Calculated properties

We ran derived from HSE06, and from the study of doping limits (r2SCAN+rVV10, against HSE06's band edges) on Cu₂CdGeTeSe₃ [Cm, no. 8] and found that its width of the Fermi-level window between the doping limits is 0.58 eV.
We ran derived from HSE06, and from the study of doping limits (r2SCAN, against HSE06's band edges) on Li₄Sc₂O₅ [Cmmm, no. 65] and found that its width of the Fermi-level window between the doping limits is 3.60 eV.
We ran derived from HSE06, and from the study of doping limits (r2SCAN+rVV10, against HSE06's band edges) on MgSb₂Se₄ [C2/m, no. 12] and found that its width of the Fermi-level window between the doping limits is 0.71 eV.
When CuGa₅Se₈ [C2, no. 5] is calculated with derived from HSE06, and from the study of doping limits (r2SCAN, against HSE06's band edges), the width of the Fermi-level window between the doping limits is 1.08 eV.
When sulvanite Cu₃NbTe₄ is calculated with derived from HSE06, and from the study of doping limits (r2SCAN, against HSE06's band edges), the width of the Fermi-level window between the doping limits is 1.85 eV.
We ran derived from HSE06, and from the study of doping limits (r2SCAN, against HSE06's band edges) on MgAs2 [I4122] and found that its width of the Fermi-level window between the doping limits is 1.64 eV.
We ran derived from HSE06, and from the study of doping limits (r2SCAN+rVV10, against HSE06's band edges) on CsAgZrTe₃ [P2₁/m, no. 11] and found that its width of the Fermi-level window between the doping limits is 1.55 eV.
When cubic CdO2 [Pa-3] is calculated with derived from HSE06, and from the study of doping limits (r2SCAN, against HSE06's band edges), the width of the Fermi-level window between the doping limits is 2.61 eV.
When beta-TeO₃ is calculated with derived from HSE06, and from the study of doping limits (r2SCAN, against HSE06's band edges), the width of the Fermi-level window between the doping limits is 4.05 eV.
When defect chalcopyrite CdGa2Se4 [I-4] is calculated with derived from HSE06, and from the study of doping limits (r2SCAN+rVV10, against HSE06's band edges), the width of the Fermi-level window between the doping limits is 1.59 eV.
We ran derived from HSE06, and from the study of doping limits (r2SCAN, against HSE06's band edges) on SmZnPO [R3̄m, no. 166] and found that its width of the Fermi-level window between the doping limits is 2.18 eV.
When Be₂SeS [P4̄m2, no. 115] is calculated with derived from HSE06, and from the study of doping limits (r2SCAN, against HSE06's band edges), the width of the Fermi-level window between the doping limits is 3.87 eV.
We ran derived from HSE06, and from the study of doping limits (r2SCAN, against HSE06's band edges) on La2Pd2O7 [Fd-3m] and found that its width of the Fermi-level window between the doping limits is 2.45 eV.
We ran derived from HSE06, and from the study of doping limits (r2SCAN, against HSE06's band edges) on Ba₃In₂O₆ [I4/mmm, no. 139] and found that its width of the Fermi-level window between the doping limits is 1.89 eV.
We ran derived from HSE06, and from the study of doping limits (r2SCAN, against HSE06's band edges) on Cu₂InBS₄ [I4̄, no. 82] and found that its width of the Fermi-level window between the doping limits is 1.38 eV.
We ran derived from HSE06, and from the study of doping limits (r2SCAN+rVV10, against HSE06's band edges) on Ca₅Sb₂Te₂ [Cmce, no. 64] and found that its width of the Fermi-level window between the doping limits is 1.01 eV.
When TiSnO4 [Cmmm] is calculated with derived from HSE06, and from the study of doping limits (r2SCAN, against HSE06's band edges), the width of the Fermi-level window between the doping limits is 2.62 eV.
We ran derived from HSE06, and from the study of doping limits (r2SCAN, against HSE06's band edges) on Ti₃SnO₈ [P2, no. 3] and found that its width of the Fermi-level window between the doping limits is 2.17 eV.
We ran derived from HSE06, and from the study of doping limits (r2SCAN, against HSE06's band edges) on PrInO₃ [P6₃cm, no. 185] and found that its width of the Fermi-level window between the doping limits is 3.35 eV.
We ran derived from HSE06, and from the study of doping limits (r2SCAN+rVV10, against HSE06's band edges) on Cu₂ZnSiTeS₃ [P1, no. 1] and found that its width of the Fermi-level window between the doping limits is 0.68 eV.
We ran derived from HSE06, and from the study of doping limits (r2SCAN+rVV10, against HSE06's band edges) on CaLa₂Te₄ [I4̄2d, no. 122] and found that its width of the Fermi-level window between the doping limits is 0.95 eV.
We ran derived from HSE06, and from the study of doping limits (r2SCAN+rVV10, against HSE06's band edges) on Zn₂SeS [P4̄m2, no. 115] and found that its width of the Fermi-level window between the doping limits is 3.21 eV.
We ran derived from HSE06, and from the study of doping limits (r2SCAN, against HSE06's band edges) on CsPrO₂ [P6₃/mmc, no. 194] and found that its width of the Fermi-level window between the doping limits is 3.06 eV.
When Ba₃Al₃N₅ [P1̄, no. 2] is calculated with derived from HSE06, and from the study of doping limits (r2SCAN, against HSE06's band edges), the width of the Fermi-level window between the doping limits is 1.84 eV.
We ran derived from HSE06, and from the study of doping limits (r2SCAN+rVV10, against HSE06's band edges) on Zn2SnGeP4 [I-4] and found that its width of the Fermi-level window between the doping limits is 1.50 eV.
When GaAlN₂ [P3m1, no. 156] is calculated with derived from HSE06, and from the study of doping limits (r2SCAN, against HSE06's band edges), the width of the Fermi-level window between the doping limits is 4.41 eV.
When Cd₃ZnTe₄ [I4̄2m, no. 121] is calculated with derived from HSE06, and from the study of doping limits (r2SCAN+rVV10, against HSE06's band edges), the width of the Fermi-level window between the doping limits is 2.14 eV.
We ran derived from HSE06, and from the study of doping limits (r2SCAN, against HSE06's band edges) on ZnZrN₂ [Pna2₁, no. 33] and found that its width of the Fermi-level window between the doping limits is 0.99 eV.
When CuInGeTe4 [I-4] is calculated with derived from HSE06, and from the study of doping limits (r2SCAN+rVV10, against HSE06's band edges), the width of the Fermi-level window between the doping limits is 0.37 eV.
When HgBeTe₂ [I4̄2d, no. 122] is calculated with derived from HSE06, and from the study of doping limits (r2SCAN, against HSE06's band edges), the width of the Fermi-level window between the doping limits is 1.71 eV.
We ran derived from HSE06, and from the study of doping limits (r2SCAN+rVV10, against HSE06's band edges) on SrAg₂Se₂ [P3̄m1, no. 164] and found that its width of the Fermi-level window between the doping limits is 1.13 eV.
We ran derived from HSE06, and from the study of doping limits (r2SCAN+rVV10, against HSE06's band edges) on Cu₂CdSnTeSe₃ [Cm, no. 8] and found that its width of the Fermi-level window between the doping limits is 0.47 eV.